Simulation summary

- SiH3OH on W(110): detailed balance with unit sticking on optB88-vdW//rev-vdW-DF2 (remark: the same calculation in rev-vdW-DF2 missed its lab check on binding energies; some starts fell apart, so it may be short-lived) log10 of the rate constant for desorption in s⁻¹ at 200 °C -10.3, log10 of the rate constant for desorption in s⁻¹ at 300 °C -5.5, log10 of the rate constant for desorption in s⁻¹ at 400 °C -2.1
- Ti(N(CH3)2)2Cl2 adsorbed on Si-terminated C54-TiSi2(111): detailed balance with unit sticking on r2SCAN+rVV10//rev-vdW-DF2 (remark: the same calculation in rev-vdW-DF2 missed its lab check on binding energies) log10 of the rate constant for desorption in s⁻¹ at 200 °C 2.7, log10 of the rate constant for desorption in s⁻¹ at 300 °C 5.9, log10 of the rate constant for desorption in s⁻¹ at 400 °C 8.1
- HF on CsCl-type RuSi(110) terminated by both Ru and Si: detailed balance with unit sticking on optB88-vdW//rev-vdW-DF2 (remark: the same calculation in rev-vdW-DF2 missed its lab check on binding energies) log10 of the rate constant for desorption in s⁻¹ at 200 °C 11.5, log10 of the rate constant for desorption in s⁻¹ at 300 °C 11.7, log10 of the rate constant for desorption in s⁻¹ at 400 °C 11.9
- NH3 on Co/Si-terminated CoSi2(110): detailed balance with unit sticking on r2SCAN+rVV10//rev-vdW-DF2 (remark: the same calculation in rev-vdW-DF2 missed its lab check on binding energies) log10 of the rate constant for desorption in s⁻¹ at 200 °C 4.4, log10 of the rate constant for desorption in s⁻¹ at 300 °C 6.2, log10 of the rate constant for desorption in s⁻¹ at 400 °C 7.5
- surface-bound HI on (210)-oriented HfSi (silicon termination, axial lengths b < c < a): detailed balance with unit sticking on r2SCAN+rVV10//rev-vdW-DF2 (remark: the same calculation in rev-vdW-DF2 missed its lab check on binding energies) log10 of the rate constant for desorption in s⁻¹ at 200 °C 7.2, log10 of the rate constant for desorption in s⁻¹ at 300 °C 8.5, log10 of the rate constant for desorption in s⁻¹ at 400 °C 9.4
- Al(N(CH3)2)2Cp adsorbed on Al-terminated Al3Ta(110): detailed balance with unit sticking on RPBE//rev-vdW-DF2 (remark: the same calculation in rev-vdW-DF2 missed its lab check on binding energies) log10 of the rate constant for desorption in s⁻¹ at 200 °C 11.1, log10 of the rate constant for desorption in s⁻¹ at 300 °C 12.8, log10 of the rate constant for desorption in s⁻¹ at 400 °C 14.0
- Al(CH3)ClI on Al/Sc-terminated Al3Sc(111): detailed balance with unit sticking on rev-vdW-DF2 (remark: this method missed its lab check on binding energies; some starts fell apart, so it may be short-lived) log10 of the rate constant for desorption in s⁻¹ at 200 °C -4.0, log10 of the rate constant for desorption in s⁻¹ at 300 °C -0.4, log10 of the rate constant for desorption in s⁻¹ at 400 °C 2.2
- Ni(tmeda)Cl2 adsorbed on Ni(111), tmeda: tetramethylethylenediamine: detailed balance with unit sticking on r2SCAN+rVV10//rev-vdW-DF2 (remark: the same calculation in rev-vdW-DF2 missed its lab check on binding energies; may be bound too weakly, as this method favours another spin; some starts fell apart, so it may be short-lived) log10 of the rate constant for desorption in s⁻¹ at 200 °C -8.2, log10 of the rate constant for desorption in s⁻¹ at 300 °C -3.9, log10 of the rate constant for desorption in s⁻¹ at 400 °C -0.9
- AlH2(Me-amd) adsorbed on Al-terminated RuAl(100), Me-amd: N,N'-dimethylacetamidinate: detailed balance with unit sticking on r2SCAN+rVV10//rev-vdW-DF2 (remark: the same calculation in rev-vdW-DF2 missed its lab check on binding energies) log10 of the rate constant for desorption in s⁻¹ at 200 °C -8.2, log10 of the rate constant for desorption in s⁻¹ at 300 °C -3.3, log10 of the rate constant for desorption in s⁻¹ at 400 °C 0.2
- CH3CH(CH3)NCHCHNC(CH2)CH3 adsorbed on Ni/Si-terminated NiSi(111): detailed balance with unit sticking on rev-vdW-DF2 (remark: this method missed its lab check on binding energies) log10 of the rate constant for desorption in s⁻¹ at 200 °C -23.2, log10 of the rate constant for desorption in s⁻¹ at 300 °C -15.5, log10 of the rate constant for desorption in s⁻¹ at 400 °C -10.1
- NHNH on N/Ti-terminated TiN(100): detailed balance with unit sticking on r2SCAN+rVV10//rev-vdW-DF2 (remark: the same calculation in rev-vdW-DF2 missed its lab check on binding energies) log10 of the rate constant for desorption in s⁻¹ at 200 °C -6.7, log10 of the rate constant for desorption in s⁻¹ at 300 °C -2.6, log10 of the rate constant for desorption in s⁻¹ at 400 °C 0.2
- BH2Cl on Mo(321): detailed balance with unit sticking on r2SCAN+rVV10//rev-vdW-DF2 (remark: the same calculation in rev-vdW-DF2 missed its lab check on binding energies; some starts fell apart, so it may be short-lived) log10 of the rate constant for desorption in s⁻¹ at 200 °C -13.9, log10 of the rate constant for desorption in s⁻¹ at 300 °C -8.5, log10 of the rate constant for desorption in s⁻¹ at 400 °C -4.8
- SiBr2I2* on Si-terminated t-MoSi2(112): detailed balance with unit sticking on RPBE//rev-vdW-DF2 (remark: the same calculation in rev-vdW-DF2 missed its lab check on binding energies; an adsorbate has partly split) log10 of the rate constant for desorption in s⁻¹ at 200 °C 10.9, log10 of the rate constant for desorption in s⁻¹ at 300 °C 11.8, log10 of the rate constant for desorption in s⁻¹ at 400 °C 12.4
- NO on Co(0001): detailed balance with unit sticking on r2SCAN+rVV10//rev-vdW-DF2 (remark: the same calculation in rev-vdW-DF2 missed its lab check on binding energies) log10 of the rate constant for desorption in s⁻¹ at 200 °C -8.2, log10 of the rate constant for desorption in s⁻¹ at 300 °C -3.9, log10 of the rate constant for desorption in s⁻¹ at 400 °C -0.9
- N2O on Cu(111): detailed balance with unit sticking on rev-vdW-DF2 (remark: this method missed its lab check on binding energies) log10 of the rate constant for desorption in s⁻¹ at 200 °C 12.8, log10 of the rate constant for desorption in s⁻¹ at 300 °C 12.9, log10 of the rate constant for desorption in s⁻¹ at 400 °C 13.0
- AlF2I on Al/Co-terminated CoAl(110): detailed balance with unit sticking on optB88-vdW//rev-vdW-DF2 (remark: the same calculation in rev-vdW-DF2 missed its lab check on binding energies; a pose with a barely broken bond is lower; some starts fell apart, so it may be short-lived) log10 of the rate constant for desorption in s⁻¹ at 200 °C -2.7, log10 of the rate constant for desorption in s⁻¹ at 300 °C 0.8, log10 of the rate constant for desorption in s⁻¹ at 400 °C 3.2
- HN(CH3)2 adsorbed on Si-terminated Mo3Si(110): detailed balance with unit sticking on optB88-vdW//rev-vdW-DF2 (remark: the same calculation in rev-vdW-DF2 missed its lab check on binding energies) log10 of the rate constant for desorption in s⁻¹ at 200 °C 5.0, log10 of the rate constant for desorption in s⁻¹ at 300 °C 7.1, log10 of the rate constant for desorption in s⁻¹ at 400 °C 8.5
- Ru(CH2CHCHCH2)(PhEt) adsorbed on Ru(10-11), PhEt: ethylbenzene: detailed balance with unit sticking on rev-vdW-DF2 (remark: this method missed its lab check on binding energies) log10 of the rate constant for desorption in s⁻¹ at 200 °C -36.2, log10 of the rate constant for desorption in s⁻¹ at 300 °C -26.6, log10 of the rate constant for desorption in s⁻¹ at 400 °C -19.9
- CH2NH on Rh(111): detailed balance with unit sticking on rev-vdW-DF2 (remark: this method missed its lab check on binding energies) log10 of the rate constant for desorption in s⁻¹ at 200 °C 0.1, log10 of the rate constant for desorption in s⁻¹ at 300 °C 3.2, log10 of the rate constant for desorption in s⁻¹ at 400 °C 5.3
- CH3OH on Al/Ni-terminated NiAl(110): detailed balance with unit sticking on r2SCAN+rVV10//rev-vdW-DF2 (remark: the same calculation in rev-vdW-DF2 missed its lab check on binding energies) log10 of the rate constant for desorption in s⁻¹ at 200 °C 7.9, log10 of the rate constant for desorption in s⁻¹ at 300 °C 9.2, log10 of the rate constant for desorption in s⁻¹ at 400 °C 10.1
- Hacac adsorbed on Al-terminated θ-CuAl2(001), Hacac: acetylacetone (enol): detailed balance with unit sticking on optB88-vdW//rev-vdW-DF2 (remark: the same calculation in rev-vdW-DF2 missed its lab check on binding energies) log10 of the rate constant for desorption in s⁻¹ at 200 °C -3.2, log10 of the rate constant for desorption in s⁻¹ at 300 °C 0.8, log10 of the rate constant for desorption in s⁻¹ at 400 °C 3.5
- CH3CCH adsorbed on Si-terminated IrSi(011) (axes b < a < c): detailed balance with unit sticking on RPBE//rev-vdW-DF2 (remark: the same calculation in rev-vdW-DF2 missed its lab check on binding energies) log10 of the rate constant for desorption in s⁻¹ at 200 °C 4.8, log10 of the rate constant for desorption in s⁻¹ at 300 °C 7.1, log10 of the rate constant for desorption in s⁻¹ at 400 °C 8.7
- Al(C2H5)2F* on γ-TiAl(110) with Al termination: detailed balance with unit sticking on rev-vdW-DF2 (remark: this method missed its lab check on binding energies) log10 of the rate constant for desorption in s⁻¹ at 200 °C 2.3, log10 of the rate constant for desorption in s⁻¹ at 300 °C 5.2, log10 of the rate constant for desorption in s⁻¹ at 400 °C 7.1
- CH2NH adsorbed on Ni-terminated δ-Ni2Si(100) (axes b < a < c): detailed balance with unit sticking on optB88-vdW//rev-vdW-DF2 (remark: the same calculation in rev-vdW-DF2 missed its lab check on binding energies) log10 of the rate constant for desorption in s⁻¹ at 200 °C 2.7, log10 of the rate constant for desorption in s⁻¹ at 300 °C 5.2, log10 of the rate constant for desorption in s⁻¹ at 400 °C 7.0
- AlH3 on Al/Rh-terminated RhAl(110): detailed balance with unit sticking on rev-vdW-DF2 (remark: this method missed its lab check on binding energies) log10 of the rate constant for desorption in s⁻¹ at 200 °C -18.2, log10 of the rate constant for desorption in s⁻¹ at 300 °C -12.4, log10 of the rate constant for desorption in s⁻¹ at 400 °C -8.3
- Zn atom adsorbed on the Ir(111) surface: detailed balance with unit sticking on optB88-vdW//rev-vdW-DF2 (remark: the same calculation in rev-vdW-DF2 missed its lab check on binding energies) log10 of the rate constant for desorption in s⁻¹ at 200 °C -3.4, log10 of the rate constant for desorption in s⁻¹ at 300 °C -0.4, log10 of the rate constant for desorption in s⁻¹ at 400 °C 1.7
- HCN adsorbed on Si-terminated MnP-type RhSi(011) (axes b < a < c): detailed balance with unit sticking on RPBE//rev-vdW-DF2 (remark: the same calculation in rev-vdW-DF2 missed its lab check on binding energies) log10 of the rate constant for desorption in s⁻¹ at 200 °C 12.3, log10 of the rate constant for desorption in s⁻¹ at 300 °C 13.0, log10 of the rate constant for desorption in s⁻¹ at 400 °C 13.5
- ZrI4 adsorbed on Si-terminated ZrSi2(021) (axes c < a < b): detailed balance with unit sticking on r2SCAN+rVV10//rev-vdW-DF2 (remark: the same calculation in rev-vdW-DF2 missed its lab check on binding energies; some starts fell apart, so it may be short-lived) log10 of the rate constant for desorption in s⁻¹ at 200 °C -6.6, log10 of the rate constant for desorption in s⁻¹ at 300 °C -2.4, log10 of the rate constant for desorption in s⁻¹ at 400 °C 0.4
- CH3CCH adsorbed on the Si-terminated NbSi2(10-12) surface: detailed balance with unit sticking on RPBE//rev-vdW-DF2 (remark: the same calculation in rev-vdW-DF2 missed its lab check on binding energies) log10 of the rate constant for desorption in s⁻¹ at 200 °C -0.3, log10 of the rate constant for desorption in s⁻¹ at 300 °C 2.8, log10 of the rate constant for desorption in s⁻¹ at 400 °C 5.0
- surface-bound SiI3N(CH3)2 on (210)-oriented TiSi (silicon termination, axial lengths b < c < a): detailed balance with unit sticking on r2SCAN+rVV10//rev-vdW-DF2 (remark: the same calculation in rev-vdW-DF2 missed its lab check on binding energies) log10 of the rate constant for desorption in s⁻¹ at 200 °C 4.9, log10 of the rate constant for desorption in s⁻¹ at 300 °C 7.2, log10 of the rate constant for desorption in s⁻¹ at 400 °C 8.8
- SiF4 adsorbed on the Si-terminated TaSi2(10-12) surface: detailed balance with unit sticking on optB88-vdW//rev-vdW-DF2 (remark: the same calculation in rev-vdW-DF2 missed its lab check on binding energies) log10 of the rate constant for desorption in s⁻¹ at 200 °C 12.1, log10 of the rate constant for desorption in s⁻¹ at 300 °C 12.5, log10 of the rate constant for desorption in s⁻¹ at 400 °C 12.7
- WI3* on Si-terminated t-WSi2(112): detailed balance with unit sticking on RPBE//rev-vdW-DF2 (remark: the same calculation in rev-vdW-DF2 missed its lab check on binding energies) log10 of the rate constant for desorption in s⁻¹ at 200 °C -27.6, log10 of the rate constant for desorption in s⁻¹ at 300 °C -19.6, log10 of the rate constant for desorption in s⁻¹ at 400 °C -14.0